| Crystal | System | Theory | Remark | Gibbs free energy of the reactant complex relative to the separated reactants at 25 °C [kJ mol⁻¹] | G(TS1) − G(separated reactants) for Sc–F formation at 25 °C [kJ mol⁻¹] | Free-energy difference at 25 °C (first intermediate, with the bond intact and a non-water entering group attached to the metal, minus separated reactants) [kJ mol⁻¹] | Relative free energy of TS2 at 25 °C (Sc-F bond formation, separated reactants taken as zero) [kJ mol⁻¹] | ΔG(separated reactants → Int2) at 25 °C, with the bond still intact and a new ligand other than water on the metal [kJ mol⁻¹] | TS3 free energy vs. free reactants (Sc-O bond rupture, 25 °C) [kJ mol⁻¹] |
|---|---|---|---|---|---|---|---|---|---|
| HF$_{2}$⁻-induced splitting of Sc(OH)F(H$_{2}$O)-OSc(OH)$_{2}$(H$_{2}$O) (Sc$_{2}$O$_{3}$ model cluster) at its Sc–O bond under aqueous conditions | plus 3 explicit H2O, etchant conc. 1 M, route beginning with attachment of the incoming group to the metal | LC-ωPBE-D3(BJ)/SMD//B3LYP-D4 | this method missed its lab check; includes the metal's uptake of water; the metal may hold too few waters; forms with a further bridge, which can be much lower, were left out | -44.2 | -38.5 | -105.2 | -71.2 | -128.7 | -76.5 |